Crystal	Symmetry	Case	Method	Remark	Density of states within about 0.4 eV of the Fermi level [states/eV per atom]
Ti2HfCN2	Imm2	neutral Ti vacancy (site 2 of 2), 30-atom cell	GGA-PBEsol	-	0.269
rhombohedral Cu3 In1 O2	R-3m, rhombohedral	nitrogen substitutional on oxygen, 1/8 substitution	GGA-PBE	-	0.172
rhombohedral Co1 Cu1 Si4	R-3m, rhombohedral	neutral missing copper atom, supercell size: 24 atoms	DFT-LDA	-	0.322
Nb3CP2	R32	Se substituting for P, 1 in 8	r²SCAN	doubtful	0.504
trigonal Al10 Ta1 W1	P312, trigonal	neutral tantalum-on-aluminum antisite defect (site 2 of 5), supercell size: 36 atoms	GGA-PBE	-	0.262
orthorhombic Co1 Ni2 Si6	Immm, orthorhombic	neutral interstitial cobalt, supercell size: 36 atoms	GGA-PBEsol	-	0.205
hexagonal C2 N3 Nb2 W3	P-6m2, hexagonal	-	r2SCAN+rVV10	-	0.255
hexagonal Ga3 Hf3 Nb2	P6₃/mcm, hexagonal	neutral niobium-on-gallium antisite defect, supercell size: 32 atoms	DFT-LDA	-	0.574
hexagonal Cs3 N2 Y3	P-62m, hexagonal	neutral missing cesium atom, supercell size: 24 atoms	GGA-PBE	-	0.899
orthorhombic Ca1 Cu4 Li1	Cmmm, orthorhombic	zirconium substitutional on calcium, +0.5% biaxial strain in the (100) plane ({11-20} of the parent hexagonal lattice), 25% Zr doping	GGA-PBE	-	0.495
BaCaNb2O6	P4/mmm	-	optB86b-vdW	-	0.247
monoclinic C2 N3 Ti5	C2/m, monoclinic	boron substitutional on nitrogen (site 1 of 2), 16.7% B doping	GGA-PBEsol	-	0.305
monoclinic Pt3 S2 Se6 Ta1	Pm, monoclinic	neutral missing platinum atom (next to 2 S and 4 Se), supercell size: 36 atoms	PBE+D3(BJ)	-	0.347
rhombohedral C2 Mo1 Ti1	R-3m, rhombohedral	-	GGA-PBEsol	-	0.344
trigonal Mo2 N5 Nb2 Ti1	P3m1, trigonal	-	r²SCAN	-	0.368
triclinic Ga4 Ru3	P-1, triclinic	mercury substitutional on gallium (6-fold site), 1-in-20 doping, with -0.5% equibiaxial strain parallel to (100)	GGA-PBEsol	-	0.729